First-principles data

Bi$_{2}$InSbTe$_{6}$, two-dimensional crystal / DFT-r2SCAN (remark: doubtful) / EA: 4.77 eV
KHg$_{2}$, (110) slab, roughly 9 angstroms thick / DFT-PBEsol / workfunction: 2.87 eV
ScAlN$_{2}$ (P-4m2, tetragonal) / DFT-PBEsol / volume per atom: 12.3 A^3/atom
GeSiCSn (R3m), (11-20) surface, 7.5 Å film / DFT-r2SCAN / ionization energy: 4.72 eV
Co2NiRuSi8 (I4/mmm) / DFT-PBEsol / D(E) averaged from about 0.4 eV below to about 0.4 eV above E$_{F}$: 0.362 states/eV per atom / E$_{mix}$ (ref. CoNiSi$_{4}$ and CoRuSi$_{4}$, both P4/mmm): 2.344 meV per atom
Y$_{2}$SiGeO$_{7}$ (Cm, monoclinic) / vdW-DF-cx / hole effective mass (harmonic mean over directions): 2.977 m_0
Ag$_{3}$Cu$_{3}$In$_{2}$ (Pmm2, orthorhombic), Cd at the In position (site 2 of 2), 25% Cd doping / DFT-PBEsol / a: 3.888 Å / cell parameter along the b axis: 4.036 Å / unit-cell parameter c: 7.954 Å / average distance from the impurity site to the 12 nearest atoms: 2.804 Å / volume change per atom: -0.621 %
Sb$_{2}$Te$_{3}$ (Immm, orthorhombic), (0 1 0) face, 9.4 Å thick layer / DFT-PBEsol / workfunction: 4.28 eV; vs experiment: Sb2Te3 (R-3m): work function = 4.45 eV (bulk material value)